Calculated properties

We ran r²SCAN+rVV10 on C14H10ClN3S2 (P21) and found that its stiffness coefficient c11 is 17.0 GPa, its stiffness coefficient c12 is 12.6 GPa, its stiffness coefficient c13 is 9.4 GPa, its stiffness coefficient c22 is 14.6 GPa, its stiffness coefficient c23 is 9.1 GPa and its stiffness coefficient c33 is 44.0 GPa.
When RbBe2CrF8 (R-3) is calculated with r²SCAN+U, the Curie point T_c is 0.74 K, the mean-field estimate of the ordering temperature is 1.5 K, the θ_CW is 1.5 K and the bandwidth of spin-wave excitations is 0.39 meV.